Calculated properties

orthorhombic La$_{5}$In$_{2}$Bi$_{2}$ (Cmce) by DFT (r2SCAN) -> net magnetic moment μ 0.11 μB per atom
triclinic Na$_{4}$MnO$_{4}$ (P$\bar{1}$) by DFT (r2SCAN) (remark: the magnetic order is undecided) -> net magnetic moment μ 0.33 μB per atom